## Ga2MgSiAs4 (I-42m, #121)
r²SCAN+rVV10 results
compression modulus: 71 GPa

## BiAgLi2 (F-43m, #216)
r²SCAN results
compression modulus: 44 GPa